Computed values

WSTe [R3m], R3m order with 55% unlike pairs by vdW-DF-C09 => calculated band gap E_g 0.87 eV
BaSrHfZrO6 [F-43m] by GGA-PBE (remark: doubtful: it includes the strain energy of another functional's geometry) => formation enthalpy -3.39 eV/atom